DFT results

| compound | space group | system | method | remark | overall reaction energy per removed atom [eV] |
|---|---|---|---|---|---|
| (0001) facet of LaF₃ | - | reaction La* + 3 F* + 3 HBr(g) → La vacancy + LaBr3(g) + 3 HF(g) at a top La atom (originally bonded to 9 F), 1.33 nm² surface cell | RPBE//r2SCAN+rVV10 | r2SCAN+rVV10 missed its lab check on which materials etch | 3.24 |
| MgF₂ bulk phase | P42/mnm | etch reaction MgF2(s) + CH4(g) → MgF(CH3)(g) + HF(g) | r2SCAN+rVV10 | - | 6.42 |
| amorphous-phase AlOF | - | reaction Al* + 3 F* + 2 HCOOH(g) → Al vacancy + AlF(HCOO)2(g) + 2 HF(g) at a top Al atom (originally bonded to 4 F and 2 O), for a reconstructed variant of the surface, lateral cell area 1.39 nm² | ωB97M-V//r2SCAN+rVV10 | r2SCAN+rVV10 missed its lab check on which materials etch; one site of one small amorphous model | 5.18 |
| amorphous Al₂O₃ (7.2 F nm⁻²) | - | reaction Al* + 3 F* + Sn(acac)2(g) → Al vacancy + AlF2(acac)(g) + SnF(acac)(g) at a top Al atom (originally bonded to 2 O and 2 F), 1.11 nm² surface cell | HSE06-D3(BJ)//r2SCAN+rVV10 | r2SCAN+rVV10 missed its lab check on which materials etch; one patch of a glass that a learned potential made; the surface is metastable, as it has a lower form | 1.79 |
| ScF₃(100), fivefold site | - | reaction Sc* + 3 F* + 2 Ga(NMe2)3(g) → Sc vacancy + ScF(NMe2)2(g) + 2 GaF(NMe2)2(g) at a top Sc atom (originally bonded to 5 F), 1.62 nm² surface cell | RPBE//r2SCAN+rVV10 | r2SCAN+rVV10 missed its lab check on which materials etch; the vacancy's form may be peculiar to r2SCAN+rVV10 | 5.47 |
| (100) facet of HfF₄ | - | reaction Hf* + 4 F* + 4 Sn(acac)2(g) → Hf vacancy + Hf(acac)4(g) + 4 SnF(acac)(g) at a top Hf atom (originally bonded to 6 F), 1.52 nm² surface cell | ωB97M-V//r2SCAN+rVV10 | r2SCAN+rVV10 missed its lab check on which materials etch | 2.65 |
| α-AlF₃ (112̄0) | - | reaction Al* + 3 F* + Hhfac(g) → Al vacancy + AlF2(hfac)(g) + HF(g) at a top Al atom (originally bonded to 5 F), 1.39 nm² surface cell | rev-vdW-DF2//r2SCAN+rVV10 | r2SCAN+rVV10 missed its lab check on which materials etch | 2.72 |
| fluorine-terminated m-HfO₂(1̄11) with a F surface density of 18.3 nm⁻² | - | reaction Hf* + 4 F* + H(Me2amd)(g) → Hf vacancy + HfF3(Me2amd)(g) + HF(g) (Me2amd = N,N'-dimethylacetamidinate) at a top Hf atom (originally bonded to already come out onto the surface, 6.3 Å from its site, and has 6 F), for a reconstructed variant of the surface, lateral cell area 1.31 nm² | rev-vdW-DF2//r2SCAN+rVV10 | r2SCAN+rVV10 missed its lab check on which materials etch; the surface has many rebuilt forms, and lower ones may exist; the surface is metastable, as it has a lower form | 2.49 |